Q: What does r²SCAN give for Mn5FeGe3 (P63/mcm)?
A: The mean atoms-in-molecules (AIM) charge on Mn is 0.45 e, the mean atoms-in-molecules (AIM) charge on Fe is 0.05 e and the mean atoms-in-molecules (AIM) charge on Ge is -0.76 e.

Task: estimate the r²SCAN result for Mg5Ir6Sn (Cmmm) (remark: metallic, and in good metals electrons carry most of the heat).
Answer: Pugh's ductility index (B/G) 1.83, longitudinal acoustic velocity 4.79 km/s, transverse elastic wave velocity v_t 2.70 km/s, Debye-averaged speed of sound 3.00 km/s, θ_Debye 362 K and minimum lattice thermal conductivity κ_min 0.93 W m⁻¹ K⁻¹

Task: estimate the r²SCAN result for KRb5F7 (Cmcm, orthorhombic).
Answer: V/N 22.1 Å³/atom

Task: estimate the r²SCAN result for calcium niobium oxynitride (CaNbO2N) (Pmc2_1, orthorhombic).
Answer: Pugh's ductility index (B/G) 1.69, longitudinal acoustic velocity 7.34 km/s, transverse elastic wave velocity v_t 4.22 km/s, Debye-averaged speed of sound 4.69 km/s, θ_Debye 603 K and minimum lattice thermal conductivity κ_min 1.6 W m⁻¹ K⁻¹

Q: What does r2SCAN+U give for FeBa2TeO6 (C2/m, monoclinic)?
A: The Te–O nearest-neighbor distance is 1.92 angstrom, the Fe–O nearest-neighbor distance is 2.02 angstrom and the Ba–O nearest-neighbor distance is 2.77 angstrom.

Task: estimate the r2SCAN+rVV10 result for PaBr11 (P-1, triclinic).
Answer: ΔE_f -0.77 eV/atom

Q: What does r2SCAN+rVV10 give for Eu4AsSe3 (I4/mmm, tetragonal)?
A: The worst-axis resistivity scaling figure of merit ρ_0 × λ is 50.1 ×10⁻¹⁶ Ω m² and the charge-current spin polarization P_j is 100 %.

Q: What does r2SCAN+rVV10 give for Ge3As2P (C2/m, monoclinic)?
A: The V/N is 23.0 Å³/atom.